First-principles data

With r2SCAN+U, we obtain for orthorhombic Fe2(HPO3)F2 (Pnma) a mean Bader charge (Fe) of 1.58 e, a mean Bader charge (H) of -0.56 e, a mean Bader charge (P) of 3.66 e, a mean Bader charge (O) of -1.54 e and a mean Bader charge (F) of -0.82 e.